Computed values

Task: estimate the r²SCAN result for CaMg3Ag2 (P63/mmc).
Answer: CIE L* 89, CIELAB red-green coordinate a* 3, CIE b* -3 and chroma C* 4